Computed values

According to r²SCAN+rVV10, NiNb2S4Se2 (space group C2/m, monoclinic) (sheared by +2.4% between the [001] and [010] axes) has a calculated bandgap of 0.00 eV.